Computed values

Calculations on rhombohedral La3ScO6 (space group R-3) with revTPSS yield a computed band gap of 4.12 eV. Calculations on hexagonal NdAgSn (space group P63mc) with hybrid DFT (HSE06) yield a computed band gap of 0.00 eV. Calculations on monoclinic ordered GaAs0.125P0.375Sb0.5 (space group C2/m) with DFT (r2SCAN) yield a computed band gap of 0.00 eV. With r2SCAN+D3(BJ)-ATM+SOC, we obtain for monoclinic ordered Ga0.8Al0.2As0.2Sb0.8 (space group Cm) (remark: doubtful: it includes the strain energy of another functional's geometry) a formation energy of -0.25 eV/atom. With DFT-PBEsol, we obtain for orthorhombic CaV2O5 (space group Pmmn) a largest spin moment on one atom of 0.691 μB. Calculations on substitutional Pb on the Ta site (PbTa) (next to 4 N and 2 O) in monoclinic TaNO (space group C2/m) (substituted fraction x = 1/16) with DFT-PBEsol yield a computed gap between filled and empty levels of 0.000 eV. Calculations on the tetragonal NiAu4(101) surface (space group I4/m) (film thickness 10.0 Å) with DFT-PBEsol yield a density of states within about 0.2 eV of the Fermi level of 0.592 states/eV per atom. Calculations on the tetragonal VMo2(001) surface (space group I4/mmm) (film thickness 9.2 Å) with hybrid DFT (HSE06) yield a computed band gap of 0.00 eV.